When ScCu₂GaO₄ [P3̄m1] is calculated with DFT-PBEsol, the lattice constant a is 3.092 Å, the lattice constant c is 11.39 Å, the density is 5.383 g/cm³ and the mean distance to the nearest neighbour is 1.884 Å. When Ni₃Cu₃Sn₂ [Pm] is calculated with DFT-r2SCAN, the lattice constant a is 4.600 Å, the lattice constant b is 4.284 Å, the lattice constant c is 5.349 Å, the density is 9.519 g/cm³, the mean distance to the nearest neighbour is 2.566 Å and the β of the conventional cell is 90.69 °. When YScGaN3 [P3m1] (-1% biaxial strain in the (0001) plane) is calculated with DFT-PBE, the lattice constant a is 3.235 Å, the lattice constant c is 7.815 Å, the density is 5.757 g/cm³, the mean distance to the nearest neighbour is 2.252 Å, the shortest distance from Y to its first shell of neighbours is 2.358 Å and the longest distance from Y to its first shell of neighbours is 2.360 Å. We ran DFT-PBEsol on La₂ScAlO₆ [P4/mmm] (under 6 GPa) and found that its lattice constant a is 3.889 Å, its lattice constant c is 7.650 Å, its density is 6.399 g/cm³, its mean distance to the nearest neighbour is 2.049 Å, its shortest distance from Al to its first shell of neighbours is 1.798 Å and its longest distance from Al to its first shell of neighbours is 1.944 Å.